Simulation summary

r2SCAN predicts that a (011)-oriented GeSi2V5 surface (space group Fmmm) has a γ_surf of 2.45 J/m2. r2SCAN+rVV10 predicts that a (100)-oriented Al9Mg3Ni2 surface (space group Immm) (ISPIN = 1) has a γ_surf of 1.11 J/m2. r2SCAN predicts that Si2Th3 (space group P4/mbm) has a bulk elastic modulus of 92 GPa. r2SCAN gives FeGa2Pd9 (space group P4/mmm) a V/N of 14.6 A^3/atom. r2SCAN predicts that a (1-10)-oriented Cu8Li3 surface (space group P-1) (remark: on (1−10), with the saddle 0.67 eV below the gas) has a r2SCAN E_act for surface dissociation of H2O (gas-phase initial state) of 0.00 eV. r2SCANh predicts that O4Pb2Ti (space group Pnma) has a V/N of 17.7 A^3/atom. PBEsol predicts that N16Pa15Pb (space group Im-3m) has a V/N of 14.9 A^3/atom. r2SCAN+rVV10 predicts that a (112)-oriented Ca5Pt3 surface (space group I4/mcm) (remark: perhaps lowered by a distortion) has a γ_surf of 0.86 J/m2. r2SCAN predicts that Bi2FInO4 (space group C2/m) has a V/N of 14.1 A^3/atom. r2SCAN predicts that a (10-11)-oriented WC-type MoN surface (remark: on the Mo side of (10−11), next to Mo) has a r2SCAN E_act for surface dissociation of CH4 (gas-phase initial state) of 0.17 eV, a r2SCAN E_act for CH4_ads dissociation of 0.40 eV, a TS energy for CH4 bond scission calculated with the r2SCAN meta-GGA of 0.17 eV and an energy of dissociatively adsorbed CH4 with adjacent fragments, using the r²SCAN functional of -1.07 eV. r2SCAN gives interstitial N in Fe2Pd (space group Fd-3m) a binding energy E_b of one inserted N atom of -1.63 eV, a lattice volume expansion due to a single nitrogen interstitial of 9.5 Å3 and a total magnetic moment of the cell with one extra N atom relative to the pristine cell of -0.27 μ_B. r2SCAN+rVV10 gives ordered Sr0.8Ca0.2O (space group R-3m) a V/N of 16.3 A^3/atom. r2SCAN gives the (11-20) surface of Ca2La3Ge3 (space group P63/mcm) an E_vac − E_F of 2.68 eV. r2SCAN+rVV10 gives NiSe4V2 (space group P-3m1) a volumetric mass density of 6.33 g/cc, a ΔE vs. competing phases of 170 meV atom⁻¹, an atomisation energy per atom of 4.31 eV per atom and a density of states at the Fermi level of 0.51 per eV per atom. r2SCAN gives LaIrIn2 (space group Cmcm) a total magnetic moment per atom of 0.00 μB per atom. HSE06 predicts that BeMg3S4 (space group I-42m) has a theoretical energy gap of 4.52 eV.